DFT results

Within PBEsol, As at the Cu position in NiAs-type CuSn (25% As-doped) is found to have a mean density of states in a window of roughly ±0.4 eV centred on E_F of 0.403 states/eV per atom.
Within PBEsol, Ir2TaYSb2 (Pmn21) is found to have a directional harmonic mean hole mass ⟨1/m_h*⟩⁻¹ of 0.721 m_0, a modulus of rigidity (Hill average) of 66.84 GPa, a VRH Young's modulus of 174.3 GPa, a Hill-averaged Poisson ratio of 0.304 and a longitudinal wave speed c_L in a polycrystal of 4.483 km s⁻¹.